Calculations on a neutral H vacancy (next to 6 Rb) in Rb3KH4 [Pm-3m] (32-atom cell) with WC yield a M_tot per cell of 1 μB and a maximum local spin moment of 0.133 μB. Calculations on Hg substituting for Li (9-fold site) in hexagonal Li₃Sb [P6₃/mmc] (4.17% Hg) with DFT-r2SCAN (remark: doubtful: the moment doesn't fit the electron count, so bands are partly filled on this k-mesh) yield a M_tot per cell of 0.630 μB and a maximum local spin moment of 0.085 μB. With N12-SX, we obtain for In substituting for vanadium in Br₆Cs₂V [Fm3̄m] (1 in 4) a M_tot per cell of 2 μB and a maximum local spin moment of 0.644 μB. With LDA+U, we obtain for a neutral Ge self-interstitial in F₈Ge₂V [C2/m] (33-atom cell) a M_tot per cell of 5 μB and a maximum local spin moment of 1.813 μB. Calculations on S substituting for I (site 3 of 6) in I₂Mg [P3m1] (1 in 24) with r2SCAN+D4 yield a M_tot per cell of 1 μB and a maximum local spin moment of 0.582 μB. With EV93, we obtain for the neutral P vacancy (site 3 of 4) in Al₇As₂P₄Sb [R3m] (56-atom cell) (remark: doubtful) a M_tot per cell of 0.336 μB and a maximum local spin moment of 0.020 μB. Calculations on a neutral Ti vacancy (site 1 of 2) in Zr2Ti2CrN5 [R3m] (40-atom cell) with DFT-HSE06 yield a M_tot per cell of 10.7 μB and a maximum local spin moment of 2.591 μB. Calculations on Mo substituting for Ti in Zn2TiO4 [P4322] (1 in 4) with DFT-PBEsol yield a M_tot per cell of 1.998 μB. With DFT-HSE06, we obtain for the neutral W vacancy in Cl₄W [C2/m] (40-atom cell) a M_tot per cell of 0.000 μB and a maximum local spin moment of 0.323 μB. With r2SCAN+rVV10, we obtain for Fe substituting for Zn in SeZn (1 in 27) a M_tot per cell of 4 μB and a maximum local spin moment of 3.423 μB. With DFT-PBEsol, we obtain for Al substituting for Zn (site 1 of 2) in BeMgTe₄Zn₂ [P3m1] (1 in 8) (remark: doubtful) a M_tot per cell of 0.341 μB and a maximum local spin moment of 0.026 μB. With TM, we obtain for a neutral Ag self-interstitial in AgCl₃K [C2/c] (30-atom cell) (remark: doubtful) a M_tot per cell of 0.196 μB and a maximum local spin moment of 0.131 μB.